First-principles data

AgGaMg$_2$Se$_4$ (I$\bar{4}$2m), Pt substituting for Ag, on 1 of 8 sublattice sites
functional: r2SCAN meta-GGA
net spin moment of the cell: 1 μB
largest spin moment on one atom: 0.523 μB

HLiSe (Cc), neutral Li vacancy, periodic cell with 72 atoms
functional: WC
remark: doubtful: the moment doesn't fit the electron count, so bands are partly filled on this k-mesh
net spin moment of the cell: 0.502 μB
largest spin moment on one atom: 0.151 μB

CrF$_6$Hg (R$\bar{3}$), Cd substituting for Hg, on 1 of 4 sublattice sites
functional: r2SCAN+rVV10
net spin moment of the cell: 8 μB

H$_5$MnRb$_3$ (I4/mcm), Cr substituting for Mn, on 1 of 4 sublattice sites
functional: r2SCAN meta-GGA
remark: not the ground state
net spin moment of the cell: 19 μB
largest spin moment on one atom: 3.679 μB

Au$_2$Ba$_4$O$_8$Sr (I4/mmm), neutral Ba self-interstitial, periodic cell with 30 atoms
functional: DFT (PBEsol)
remark: doubtful: the moment doesn't fit the electron count, so bands are partly filled on this k-mesh
net spin moment of the cell: 1.778 μB
largest spin moment on one atom: 0.346 μB

double perovskite Ba$_{2}$UZnO$_{6}$, Os incorporated on the U sublattice, on 1 of 4 sublattice sites
functional: r2SCAN meta-GGA
net spin moment of the cell: 2 μB
largest spin moment on one atom: 0.892 μB

O$_9$SnSr$_3$Ti$_2$ (P$\bar{3}$m1), neutral O vacancy (next to 2 Ti), periodic cell with 30 atoms
functional: revTPSS
remark: doubtful
net spin moment of the cell: 0.480 μB
largest spin moment on one atom: 0.230 μB

O$_3$PbZr (Pbam), P substituting for O (site 5 of 5), on 1 of 24 sublattice sites
functional: mBEEF
net spin moment of the cell: 1.003 μB
largest spin moment on one atom: 0.300 μB

FeH$_2$O$_5$P (C2/c), Ni substituting for Fe, on 1 of 4 sublattice sites
functional: r2SCAN+rVV10
remark: not the ground state; doubtful: the cell isn't fully relaxed
net spin moment of the cell: 16 μB
largest spin moment on one atom: 4.068 μB

stannite-type Cu$_2$S$_4$SnZn, Nb substituting for Sn, on 1 of 4 sublattice sites
functional: r2SCAN+rVV10
net spin moment of the cell: 0.969 μB
largest spin moment on one atom: 0.645 μB

HfS3 (P21/m), In substituting for S (site 1 of 3), 4.17% In
functional: DFT-LDA
remark: doubtful
net spin moment of the cell: 0.047 μB
largest spin moment on one atom: 0.006 μB

Ga$_2$Mg$_3$O$_6$ (R3m), neutral Ga vacancy (5-fold site), periodic cell with 33 atoms
functional: AM05
net spin moment of the cell: 3 μB
largest spin moment on one atom: 0.506 μB

AlAs$_2$In$_2$P (P3m1), Ge substituting for As (site 3 of 4), on 1 of 16 sublattice sites
functional: TPSSh
remark: doubtful: a missing or small moment may come from starting with too little spin, or none
net spin moment of the cell: 0.000 μB
largest spin moment on one atom: 0.000 μB

stannite Cu2CdSnS4 (I-42m), Mo substituting for Sn, 1 in 5
functional: PBEsol+SOC
remark: doubtful: the moment doesn't fit the electron count, so bands are partly filled on this k-mesh
net spin moment of the cell: 1.759 μB
largest spin moment on one atom: 1.226 μB
largest orbital moment on one atom, in size: 0.050 μB

Ca$_3$N$_3$V (Cmcm), Sn substituting for vanadium, on 1 of 4 sublattice sites
functional: r2SCAN meta-GGA
net spin moment of the cell: 1 μB
largest spin moment on one atom: 0.120 μB

GaAlP2 (P3m1), neutral Al vacancy, 36-atom cell
functional: DFT (PBEsol)
net spin moment of the cell: 1.073 μB
largest spin moment on one atom: 0.176 μB

Ga$_2$In$_4$Se$_5$Te (P3m1), Si substituting for Ga (next to 1 In and 3 Se), on 1 of 6 sublattice sites
functional: PBEsol+D3
remark: doubtful: the moment doesn't fit the electron count, so bands are partly filled on this k-mesh
net spin moment of the cell: 0.502 μB
largest spin moment on one atom: 0.045 μB

O$_4$VY (Cmcm), Pb substituting for Y, on 1 of 6 sublattice sites
functional: r2SCAN+rVV10
net spin moment of the cell: 1 μB
largest spin moment on one atom: 0.201 μB

ilmenite NiO$_3$Ti, Ag substituting for Ni, on 1 of 8 sublattice sites
functional: r2SCAN meta-GGA
remark: not the ground state
net spin moment of the cell: 15 μB
largest spin moment on one atom: 1.672 μB

CuO$_5$Ti$_2$ (C2/c), neutral O vacancy (2-fold site), periodic cell with 32 atoms
functional: HSE06 hybrid DFT
net spin moment of the cell: 0.000 μB
largest spin moment on one atom: 0.764 μB

BaCaLi$_2$P$_2$ (P$\bar{3}$m1), neutral P vacancy, periodic cell with 54 atoms
functional: HSE06 hybrid DFT
remark: doubtful
net spin moment of the cell: 0.250 μB
largest spin moment on one atom: 0.004 μB

K$_2$N$_4$TiW (I$\bar{4}$), neutral Ti-on-K antisite (site 1 of 2), periodic cell with 40 atoms
functional: r2SCAN meta-GGA
net spin moment of the cell: 3 μB
largest spin moment on one atom: 1.631 μB

AuK$_3$Sn$_4$ (Pmmn), neutral Au vacancy, periodic cell with 32 atoms
functional: DFT (PBEsol)
remark: doubtful
net spin moment of the cell: 0.132 μB
largest spin moment on one atom: 0.022 μB

BaPb2F5I (P4/nmm), Bi substituting for Pb (4-fold site), 1 in 8
functional: DFT (PBEsol)
net spin moment of the cell: 0.926 μB
largest spin moment on one atom: 0.162 μB

beta-MgMoO4 (C2/m), Au substituting for Mg (site 2 of 2), 1 in 4
functional: DFT-LDA
net spin moment of the cell: 1 μB
largest spin moment on one atom: 0.476 μB

Rb2Li4SbBi (Pmm2), neutral Li-on-Sb antisite, 32-atom cell
functional: r2SCAN meta-GGA
net spin moment of the cell: 2 μB
largest spin moment on one atom: 0.020 μB

rutile O$_2$Sn (P4$_2$/mnm), Cr substituting for Sn, on 1 of 8 sublattice sites
functional: DFT-LDA
net spin moment of the cell: 2 μB
largest spin moment on one atom: 1.947 μB

AlAs$_3$In$_7$Sb$_5$ (P3m1), neutral Sb self-interstitial, periodic cell with 48 atoms
functional: r2SCAN+D4
remark: doubtful
net spin moment of the cell: 0.469 μB
largest spin moment on one atom: 0.090 μB

In$_2$O$_6$SiZn (R$\bar{3}$), Fe substituting for Si, on 1 of 4 sublattice sites
functional: DFT (PBEsol)
net spin moment of the cell: 2 μB
largest spin moment on one atom: 1.716 μB

Na$_2$SbScSe$_4$ (P2/m), Sn substituting for Sb, on 1 of 4 sublattice sites
functional: r2SCAN meta-GGA
remark: doubtful
net spin moment of the cell: 0.348 μB
largest spin moment on one atom: 0.069 μB

GeN$_3$YZn (Cc), Ga substituting for Ge, on 1 of 6 sublattice sites
functional: DFT (PBEsol)
net spin moment of the cell: 0.935 μB
largest spin moment on one atom: 0.213 μB

β-O$_3$Te, Ta substituting for Te, 25% Ta substitution
functional: DFT (PBEsol)
net spin moment of the cell: 0.973 μB
largest spin moment on one atom: 0.124 μB